Calculated properties

Nb2Cu3Al (space group P63/mmc), (10-10) surface, 4.3 Å film
functional: HSE12s
remark: doubtful: it includes the strain energy of another functional's geometry
surface energy: 1.9 J/m2

SrY3Zn4 (space group P4/mmm), neutral Y vacancy (site 3 of 3), 32-atom cell, from the pure elements
functional: HSE06 hybrid DFT
remark: doubtful: it includes the strain energy of another functional's geometry
formation energy: 2.3 eV